Computed values

With PBE, we obtain for Sc4InN5 (R-3m) (-0.8% biaxial strain in the (0001) plane) a V/N of 11.7 Å^3/atom. Calculations on S2SeTe2Zn5 (C2221) with MACE-MPA-0 (machine-learned potential) yield a V/N of 24.5 Å^3/atom. With GFN1-xTB (tight binding), we obtain for 4H-CGe a V/N of 12.4 Å^3/atom. Calculations on FeLi2Ni3O8 (R-3m) (under biaxial strain of +0.75% in the (0001) plane) with SevenNet-l3i5 (machine-learned potential) yield a V/N of 10.0 Å^3/atom. With PBE, we obtain for ordered RbCl0.5Br0.5 (P4mm) a V/N of 34.4 Å^3/atom. Calculations on ordered In0.75Al0.25As (Cm) (under biaxial strain of -1.5% in the (001) plane) with PET-OMAD-S (machine-learned potential) yield a V/N of 26.4 Å^3/atom. Calculations on Al2N3Y (P-3m1) with MACE-MPA-0 (machine-learned potential) yield a V/N of 10.5 Å^3/atom. Calculations on Al8P5As3 (Pm) with PBE yield a V/N of 21.8 Å^3/atom. With PBEsol, we obtain for CaO6SrW2 (P4/mmm) a V/N of 12.3 Å^3/atom. With PBE+D3(BJ), we obtain for BiSSbTe2 (R3m) a V/N of 29.5 Å^3/atom. Calculations on CSi3Sn2 (P3m1) (at 8 GPa) with PBEsol yield a V/N of 16.7 Å^3/atom. Calculations on InAlP2 (P-4m2) with PW91 yield a V/N of 23.7 Å^3/atom. With LDA, we obtain for HfO9Sr3TiZr (Amm2) (at 5 GPa) a V/N of 12.6 Å^3/atom. With PET-OMAD-S (machine-learned potential), we obtain for MgO3Zn2 (Imm2) a V/N of 11.8 Å^3/atom. With MACE-MPA-0 (machine-learned potential), we obtain for Al5NiTi2 (P2) a V/N of 15.4 Å^3/atom. With SevenNet-l3i5 (machine-learned potential), we obtain for HfMgO12Sc6 (C2) a V/N of 14.2 Å^3/atom.